{"formula": "hydrogen interstitial (H_i) in amorphous Ga-Zn oxide with Ga:Zn = 1:2", "case": "156-atom sample no. 1", "xc": "HSE06 (relaxed in HSE06) + transition-state theory with r2SCAN prefactors", "remark": "a learned potential made the glass; the activation energy is too high, to judge by measurements", "base-10 logarithm of the defect diffusivity in cm²/s at 100 °C in the +1 charge state": -18.2, "base-10 logarithm of the defect diffusivity in cm²/s at 200 °C in the +1 charge state": -14.8, "base-10 logarithm of the defect diffusivity in cm²/s at 300 °C in the +1 charge state": -12.5, "base-10 logarithm of the defect diffusivity in cm²/s at 400 °C in the +1 charge state": -11.0}
{"formula": "F/NH-terminated β-Si3N4(0001) (6.0 F/nm², 6.0 NH/nm²) after adsorption of 1.3 HF/nm²", "case": "1.50 nm² cell", "xc": "r2SCAN+rVV10", "remark": "a rebuilt layer, which a real surface needn't reach", "mean Bader charge before the modification, lifted surface Si bonded to 1 F of the added atoms [e]": 3.27, "mean Bader charge after the modification, lifted surface Si bonded to 1 F of the added atoms [e]": 3.30, "initial mean length of the Si–N back bonds that survive modification, for surface Si that ends up lifted and bonded to 1 added F [Å]": 1.704, "d_avg of uncleaved silicon–nitrogen back bonds once the surface is modified (lifted surface Si carrying 1 added F) [Å]": 1.703}
{"formula": "(Zn, Si) co-doped layered hexagonal GaN with 8.33% Zn and 8.33% Si on the cation sites, layers held flat", "case": "stress-free, one quasi-random Ga40Zn4Si4N48 cell", "xc": "HSE06 on r2SCAN+rVV10 geometries", "remark": "not checked against measurements", "valence-band maximum relative to that of the wurtzite phase, aligned at the anions [eV]": 0.14, "E_CBM − E_CBM(wurtzite), aligned at the anions [eV]": -0.04}
{"formula": "polar orthorhombic (Pca21) Hf0.75Zr0.25O2 with Al on 12.5% of the cation sites and compensating vacancies on 3.12% of the O sites", "case": "stress-free, one quasi-random Hf21Zr7Al4O62 cell, single domain, axis 1 the long one and 3 along the polarization as counted from fluorite", "xc": "DFT-HSE06", "remark": "not checked against measurements", "second-order elastic constant C44 [GPa]": 82, "second-order elastic constant C55 [GPa]": 24, "second-order elastic constant C66 [GPa]": 78}
{"formula": "hydroxylated m-HfO2(-111) slab with 2.3 singly coordinated and 2.3 bridge-bonded OH groups per nm² of surface", "case": "C atom (bonded to 3 H and O) of intact adsorbed MeOH, coverage 0.76 per nm²", "xc": "PBEsol ΔSCF on r2SCAN+rVV10 geometries", "remark": "not checked against measurements", "C 1s XPS chemical shift from C bound to 3 H and one O in gaseous methanol [eV]": -1.01}
{"formula": "amorphous InGaZnO4 with a low mass density of 5.53 g cm⁻³", "case": "O atom (bonded to 2 In and 2 Zn; 2.70 Å from the defect) at an O vacancy holding one H (charge -1; as H on metal; the missing O was bonded to 2 In, 1 Ga and 1 Zn; nearest metals Zn at 1.9 Å, Ga at 2.0 Å, In at 2.6 Å, In at 2.8 Å and Ga at 3.2 Å)", "xc": "LAK on r2SCAN geometries", "remark": "such values missed their lab check; a learned potential made the glass; metals trap two of the electrons, and in HSE06 such forms are almost never as stable as charge +1", "C_Q(¹⁷O) [MHz]": -2.35}
{"formula": "CH2C* → CHC* + H* on the Al-terminated Al3Ti(110) surface", "xc": "RPBE//rev-vdW-DF2", "remark": "not checked against measurements", "reaction energy at infinite separation of the adsorbed species [eV]": 0.69}
{"formula": "the reaction AlH* → Al* + H* on Al/Sc-terminated Al3Sc(111)", "xc": "rev-vdW-DF2", "aluminum-hydrogen distance in the activated complex (bond being broken) [Å]": 2.21, "ν‡ (magnitude of the imaginary frequency, fixed slab) [cm⁻¹]": 389, "net atomic Bader charges summed over the adsorbate in the transition state [e]": -0.62, "change in forward activation energy on including zero-point energy [eV]": -0.04}
{"formula": "the reaction SiCl3CH2CHCH2* → SiCl2CH2CHCH2* + Cl* on Co/Si-terminated CoSi(100)", "xc": "r2SCAN+rVV10//rev-vdW-DF2", "remark": "the same calculation in rev-vdW-DF2 missed its lab check; an adsorbed state has a lower form, perhaps behind a barrier; DFT didn't follow the whole path; the slab's lower magnetic state isn't used", "energy barrier for the surface reaction from the adsorbed initial state [eV]": 0.27}
{"formula": "lanthanum-doped wurtzite Al0.75Sc0.25N (16.7% of cation sites)", "case": "(0001) film at +3% biaxial strain, one quasi-random Al28Sc12La8N48 cell", "xc": "r2SCAN+rVV10", "remark": "this method missed its lab check", "ε∞ perpendicular to c": 5.71, "ion-clamped dielectric constant parallel to c": 5.86}
{"formula": "substitutional Ru on the Ni site in amorphous Ni50Ta50", "case": "mean over sites", "xc": "DFT-r2SCAN", "remark": "not checked against measurements; a learned potential made the glass; only 2 sites gave a value; sites were chosen for an easy hop of the host's atom", "impurity–vacancy binding energy with a neighboring V_Ni (positive values mean attraction) [eV]": 0.24, "Em into a neighbouring V_Ni [eV]": 1.38}
{"formula": "scandium-doped wurtzite GaN (33.3% of cation sites)", "case": "stress-free, one quasi-random Ga32Sc16N48 cell", "xc": "DFT (LDA)", "remark": "not checked against measurements", "static dielectric constant perpendicular to c at fixed strain": 10.95, "κ33 (static, fixed strain)": 13.53}